First-principles data

When Br4 F2 Mg3 (#139) is calculated with HSE06@PBE, the calculated largest spacing between adjacent energy levels near the Fermi level is 4.528 eV and the calculated gap between the highest occupied and lowest unoccupied levels is 4.528 eV. We ran GGA-PBEsol on neutral N_i in Pt1 Ru1 (#187) (platinum-rich, 36 atoms/cell) (remark: doubtful) and found that its energy of formation is 1.02 eV. We ran LDA on neutral Li_i in 2H-SnS2 (sulfur-rich, 27 atoms/cell) (remark: doubtful: it includes the strain energy of another functional's geometry) and found that its energy of formation is -1.86 eV. When the (100) facet of C2 N3 Zr5 (#12) (film 14.6 angstroms in thickness) is calculated with GGA-PBEsol, the surface formation energy is 2.07 J/m2. We ran LDA on the (010) facet of Cd1 Mg1 Te4 Zn2 (#8) (film 6.6 angstroms in thickness) and found that its ionization potential (IP) is 5.52 eV. When the (10-10) facet of Ga2 Ni1 Zn1 (#164) (film 16.7 angstroms in thickness) is calculated with GGA-PBEsol, the average nearest-neighbour interatomic distance is 2.375 angstrom, the slab thickness between the outermost nuclei is 14.71 angstrom and the minimum distance between any two atoms is 2.298 angstrom. When a (11-20) film of Bi1 Mg1 (around 9 angstroms thick, outermost magnesium swapped out for lead) is calculated with GGA-PBEsol (remark: doubtful), the electron work function is 3.65 eV. We ran LDA on Mg substituting for Sc (site 3 of 3) in Sc7AlN8 (Cmmm) (1 in 14) and found that its lattice parameter along the a axis is 6.210 angstrom, its unit cell dimension b is 17.57 angstrom, its length of lattice vector c is 3.102 angstrom, its average bond length at the dopant site (6 nearest neighbors) is 2.264 angstrom and its ΔV/V (per-atom volumes) is -0.243 %. We ran PET-OMAD-S (machine-learned potential) on Cu1 In2 (#12) and found that its cell volume per atom is 20.0 Å3/atom. We ran GGA-PBEsol on a (100) film of Al1 Ge1 Mn1 (approximately 8 Å thick) and found that its electronic density of states near the Fermi level (within about 0.2 eV) is 0.650 states/eV per atom, its spin polarization P close to the Fermi level is -12.21 % and its maximum atom-resolved spin moment is 2.541 μ_B. We ran GGA-PBE on the (010) surface of Pd4Au3Ag2In3 (Imm2) (12.6 Å film) and found that its electron work function is 4.39 eV. When a sheet of F1 I1 Sr1 (#129) (2-layer-thick film) is calculated with HSE06, the calculated energy gap is 5.57 eV. When Si_Ga in FeSi-type PtGa (1/16 substitution) is calculated with GGA-PBE, the ΔE_sub is 0.07 eV. When the (11-20) facet of B2 N1 P1 (#160) (film 7.3 angstroms in thickness) is calculated with vdW-DF2, the ionization potential (IP) is 5.38 eV. When a sheet of Nb1 Se4 W1 (#8) (1-layer-thick film) is calculated with optB88-vdW, the electron work function is 5.69 eV. When alpha-quartz GeO2 is calculated with HSE06@PBE, the calculated energy gap is 5.03 eV. As measured, it has a band gap of 6.6 eV (hexagonal, quartz type). We ran MACE-MPA-0 (machine-learned potential) on neutral Si_Sn in C3 Ge1 Si3 Sn1 (#156) (32-atom cell, chemical potentials of the pure elements) and found that its energy of formation is -1.87 eV. When Pt2GeSi (Pm) is calculated with r²SCAN (remark: doubtful: it includes the strain energy of another functional's geometry), the ΔHf is -0.58 eV atom⁻¹. We ran RPBE on a neutral Pb vacancy (next to 6 S) in Pb2SnS2Se (P3m1) (under +1% of biaxial strain in the (0001) plane, 24-atom cell, from the pure elements) (remark: doubtful: it includes the strain energy of another functional's geometry) and found that its energy of formation is 0.90 eV. We ran PBE+D3(BJ) on Hf2 S1 Se1 Te2 (#6) and found that its ΔHf is -1.16 eV atom⁻¹. We ran r2SCAN+rVV10 on the (11-20) facet of Al1 Ga1 N2 (#156) (film 9.5 angstroms in thickness) and found that its electron affinity χ is 3.46 eV. When the (10-10) facet of Al3 Ni2 Ti1 (#164) (film 9.7 angstroms in thickness) is calculated with GGA-PBEsol, the calculated energy gap is 0.00 eV. We ran LDA on MnVBi2 (P-3m1) (remark: doubtful: it includes the strain energy of another functional's geometry) and found that its ΔHf is 0.37 eV atom⁻¹. We ran GGA-PBEsol on Cd substituting for Ag in alpha′-Ag3In (Pm-3m) (1 in 24) (remark: doubtful) and found that its ΔE_sub is 0.06 eV.